First-principles data

ZrW3Si4 (Pmm2, no. 25) (+0.5% [010] uniaxial strain) was studied in DFT (PBE), where its density of states N(E) averaged over approximately E_F ± 0.2 eV equals 0.435 states/eV per atom. Within DFT (PBEsol), ferroelectric LiTaO3 (R3c) is found to have a lattice constant a of 5.128 angstrom, a c-axis length of 13.74 angstrom, a ρ of 7.512 g/cm3, a mean NN distance of 1.935 angstrom, a minimum distance from O to its nearest neighbors of 1.910 angstrom and a maximum distance from O to its first-shell neighbors of 2.274 angstrom. In the lab, it shows a = 5.143 Å (298 K) and a density of 7.45 g/cm³ (3m, single crystal).